Computed values

Within r2SCAN+U, Li2VO3 (space group C2/c) is found to have a magnetization M of 0.0 μ_B/atom.